Computed values

NaCa4(BO3)3 (space group #40)
functional: r2SCAN
effective hole mass parallel to a: 3.5 m_e
hole effective mass along c: 24 m_e
hole mass along the b-axis: 46 m_e

K3Pm3ThSe8 (space group #166)
functional: r2SCAN+rVV10
in-plane (ab) hole effective mass: 0.71 m_e
hole effective mass along c: 6.8 m_e